Computed values

* diffusion of the Si self-interstitial along the coincidence interface of tetragonal MoSi2(110) with N-terminated TiN(111), surface cell ratio 4:9, misorientation 0.1°, ε1 = 0.9% and ε2 = 0.6% in TiN: RPBE (remark: the same calculation in r2SCAN missed its lab check; an idealized interface) point-defect segregation energy from bulk MoSi₂ (negative if exothermic) -4.94 eV
* diffusion of the pair of substitutional Mg and a vacancy on Si sites along the (112)[1-10] symmetric tilt grain boundary in C11b MoSi2: RPBE (remark: not checked against measurements) point-defect segregation energy from bulk MoSi₂ (negative if exothermic) -2.17 eV